Q: What does HISS give for Al substituting for Sn in YScPd4Sn2 (R-3m) (1 in 8)?
A: The N(E) within ~0.4 eV of E_F is 0.347 states/eV per atom.

Task: estimate the DFT-PBEsol result for a V_Te^0 center (3-fold site) in SnTi4Te8 (I-4m2, No. 119) (26 atoms/cell).
Answer: N(E) within ~0.4 eV of E_F 0.701 states/eV per atom, degree of spin polarisation around E_F 11.60 %, total magnetization of the cell 4.497 Bohr magnetons and highest spin magnetic moment among all atomic sites 0.631 Bohr magnetons

Task: estimate the DFT (r2SCAN) result for a V_Ge^0 center (next to 3 Si and 1 Sn) in SnSi2Ge3 (P21, No. 4) (24 atoms/cell).
Answer: N(E) within ~0.4 eV of E_F 0.188 states/eV per atom

Task: estimate the DFT (LDA) result for a Hg_In center in InCu3Sr2Ge4 (P-4m2, No. 115) (substituted fraction x = 1/4).
Answer: N(E) within ~0.4 eV of E_F 0.331 states/eV per atom

Q: What does DFT-PBEsol give for As substituting for Bi in Ti4C3Bi (P63/mmc) (12.5% As)?
A: The N(E) within ~0.4 eV of E_F is 0.446 states/eV per atom.

Q: What does MS1 give for a Rh_Co^0 center in CoRhY2C (P4/mmm, No. 123) (30 atoms/cell)?
A: The N(E) within ~0.4 eV of E_F is 0.595 states/eV per atom.

Q: What does hybrid DFT (HSE06) give for Pt substituting for Si in CsCl-type RuSi (Pm-3m) (1 in 16)?
A: The N(E) within ~0.4 eV of E_F is 0.175 states/eV per atom.

Q: What does DFT (r2SCAN) give for a Hg_Au center (next to 2 Au, 3 In and 4 Sb) in In3Au4Sb (Pmm2, No. 25) (25% Hg doping)?
A: The N(E) within ~0.4 eV of E_F is 0.360 states/eV per atom.